Calculated properties

| Crystal | Space group | Case | Method | Surface energy [J m⁻²] |
|---|---|---|---|---|
| RhZn4 | I4/m | (121) surface | DFT-r2SCAN | 1.16 |